Computed values

Formula & Space group & System & Method & Remark & Result \\
\hline
orthorhombic MoNbSe$_{3}$Te & Pmn2$_{1}$ & - & MS-PBEl & - & N(E) within ~0.4 eV of E$_{F}$ 0.630 states/eV per atom \\
trigonal PtSr$_{3}$ & P312 & Ag at the Pt position, 1-in-6 replacement & r2SCAN+SOC & - & N(E) within ~0.4 eV of E$_{F}$ 0.666 states/eV per atom \\
tetragonal Sc$_{5}$Se$_{4}$ & I4/m & P at the Se position, 1-in-12 replacement & rev-vdW-DF2 & - & N(E) within ~0.4 eV of E$_{F}$ 0.837 states/eV per atom \\
orthorhombic SnPt$_{2}$Sr$_{5}$ & Fmmm & - & BEEF-vdW & - & N(E) within ~0.4 eV of E$_{F}$ 0.565 states/eV per atom \\
tetragonal InZrTe & P4/nmm & - & DFT-LDA & - & N(E) within ~0.4 eV of E$_{F}$ 0.576 states/eV per atom \\
cubic GaCoMn$_{2}$ & F$\bar{4}$3m & Pt at the Co position, 1-in-8 replacement & r2SCAN meta-GGA & - & N(E) within ~0.4 eV of E$_{F}$ 0.356 states/eV per atom; spin polarization near E$_{F}$ 12.66 %; total spin moment m$_{s}$ of the cell 65 μB; largest atomic spin magnetic moment 3.773 μB \\
tetragonal Cu$_{4}$AgLa$_{2}$Ge$_{3}$ & P$\bar{4}$m2 & neutral Ge on the Cu site (site 2 of 3), supercell size: 30 atoms & HSEsol & - & N(E) within ~0.4 eV of E$_{F}$ 0.340 states/eV per atom \\
tetragonal Zn$_{4}$Zr$_{3}$Se & I4/mcm & - & HSE06 hybrid DFT & - & N(E) within ~0.4 eV of E$_{F}$ 0.416 states/eV per atom \\
monoclinic W$_{3}$TaS$_{3}$Se$_{5}$ & Cm & neutral Ta interstitial, supercell size: 24 atoms & r2SCAN+rVV10 & doubtful: the cells may differ in a second way, such as a distortion that only some of them made, so their differences needn't come from the stated change & N(E) within ~0.4 eV of E$_{F}$ 0.257 states/eV per atom \\
Y4HfCN4 & I4/m & - & GGA-PBEsol & - & N(E) within ~0.4 eV of E$_{F}$ 0.137 states/eV per atom; excess enthalpy over a mechanical mixture of I4/m Y$_{4}$HfN$_{5}$ and I4/m Y$_{4}$HfC$_{5}$ -45.68 meV atom⁻¹ \\
monoclinic Cu$_{5}$NiCo$_{6}$ & Pm & Fe at the Co position (site 3 of 6), 1-in-12 replacement & DFT-LDA & - & N(E) within ~0.4 eV of E$_{F}$ 1.082 states/eV per atom; spin polarization near E$_{F}$ -62.34 %; total spin moment m$_{s}$ of the cell 21 μB; largest atomic spin magnetic moment 2.591 μB \\
Fe3C-type Pt$_{3}$Si & - & As at the Si position, 1-in-8 replacement & HSE06 hybrid DFT & - & N(E) within ~0.4 eV of E$_{F}$ 0.230 states/eV per atom \\
monoclinic W$_{2}$TaHf$_{5}$C$_{8}$ & P2/m & - & HSE06 hybrid DFT & - & N(E) within ~0.4 eV of E$_{F}$ 0.202 states/eV per atom; excess enthalpy over a mechanical mixture of R$\bar{3}$m Ta$_{3}$WC$_{4}$ and R$\bar{3}$m Hf$_{3}$WC$_{4}$ -23.25 meV atom⁻¹ \\
MnRh2Ga & Fm-3m & - & HSE06 hybrid DFT & - & N(E) within ~0.4 eV of E$_{F}$ 0.297 states/eV per atom; spin polarization near E$_{F}$ 11.62 %; largest atomic spin magnetic moment 4.211 μB \\
ScV2B6 & P6/mmm & neutral Sc-on-V antisite, 27-atom cell & MVS & - & N(E) within ~0.4 eV of E$_{F}$ 0.238 states/eV per atom \\
tetragonal Ti$_{4}$HfN$_{4}$ & I4/m & - & HISS & - & N(E) within ~0.4 eV of E$_{F}$ 0.350 states/eV per atom \\
Ti7GaN2 & Fm-3m & - & MS0 & doubtful: the average over energy may be far from the value at the Fermi level itself, and can even change the other way & N(E) within ~0.4 eV of E$_{F}$ 0.823 states/eV per atom \\
HfRhSn & P-62c & neutral Sn-on-Rh antisite (10-fold site), 36-atom cell & GGA-PBEsol & - & N(E) within ~0.4 eV of E$_{F}$ 0.416 states/eV per atom \\
monoclinic Pt$_{5}$P$_{2}$ & C2/c & - & TM & - & N(E) within ~0.4 eV of E$_{F}$ 0.427 states/eV per atom \\
A15 PtCr$_{3}$ & - & Mn at the Pt position, 1-in-8 replacement & r2SCAN+rVV10 & - & N(E) within ~0.4 eV of E$_{F}$ 1.242 states/eV per atom \\
hexagonal HfLa$_{3}$Sb$_{5}$ & P6$_{3}$/mcm & Ca at the La position, 1-in-12 replacement & r2SCAN meta-GGA & doubtful: the average over energy may be far from the value at the Fermi level itself, and can even change the other way & N(E) within ~0.4 eV of E$_{F}$ 0.318 states/eV per atom \\
orthorhombic Ga$_{2}$PdPtZr$_{2}$ & Amm2 & - & r2SCAN+SOC & - & N(E) within ~0.4 eV of E$_{F}$ 0.564 states/eV per atom \\
monoclinic Ni$_{5}$Pt$_{3}$ & C2/m & Fe at the Ni position (next to 9 Ni and 3 Pt), 1-in-15 replacement & r2SCAN meta-GGA & - & N(E) within ~0.4 eV of E$_{F}$ 0.895 states/eV per atom; spin polarization near E$_{F}$ -55.75 %; total spin moment m$_{s}$ of the cell 17.25 μB; largest atomic spin magnetic moment 3.288 μB \\
tetragonal InPt$_{2}$ScSr & I$\bar{4}$m2 & Zr at the Sc position, 1-in-5 replacement & TM & - & N(E) within ~0.4 eV of E$_{F}$ 0.673 states/eV per atom \\